Rb₃Li₂VF₉ [C2/m, No. 12]
functional: r²SCAN+U
shortest Li–F distance: 1.83 Å
shortest V–F distance: 1.84 Å
shortest Rb–F distance: 2.87 Å